First-principles data

Within r2SCAN+SOC, orthorhombic Hf$_2$TiN (space group Cmmm) is found to have a formation energy per atom of -0.90 eV atom⁻¹.

rhombohedral CsK$_2$Au$_3$Bi$_2$ (space group R-3m) was studied in rev-vdW-DF2, where its volume equals 32.4 A^3/atom.